Computed values

Formula	Symmetry	Case	Method	Result
Bi2Ni2ZrMg	I-42d, no. 122	-	PET-OMat-S (machine-learned potential)	G_Hill 50.90 GPa; VRH Young's modulus 128.2 GPa; elastic stiffness constant C11 166.4 GPa; elastic stiffness constant C12 52.91 GPa; elastic stiffness constant C13 49.88 GPa; elastic stiffness constant C33 162.1 GPa
Sn2AuRh(11-20) surface	P-3m1, no. 164	10.4-Å-thick slab	r2SCAN	average nearest-neighbor distance 2.670 angstrom; film thickness measured between the outermost atomic centers 8.340 angstrom; smallest interatomic separation 2.584 angstrom